{"formula": "SnPtSe4", "case": "sheet, +2% biaxial strain in its plane", "xc": "WC", "calculated E_gap [eV]": 0.93}